Compound & Case & Theory & Remark & in-plane normal stress of the equally strained bulk along the 5.41 Å lattice vector (positive in tension) [GPa] & Normal stress in the film plane at 90° to the 5.41 Å cell edge for bulk material under identical strain (compression negative) [GPa] & Absolute value of the bulk shear stress τxy at the film's strain (x along the 5.41 Å lattice vector, z along the film normal) [GPa] & Tensile surface stress along the 5.41 Å in-plane lattice vector (compression negative) [N/m] & Transverse surface stress (90° to the 5.41 Å cell axis, tensile > 0) [N/m] & Magnitude of the surface shear stress along the 5.41 Å cell edge [N/m] \\
\hline
M-phase (P21/c) HfO2 (110) film with 8 layers of metal ions and vacuum on both sides & biaxial strain ε = +3%, bare surfaces & r²SCAN+rVV10 & not checked against measurements & 8.88 & 12.03 & 0.33 & -1.19 & 1.17 & 0.21 \\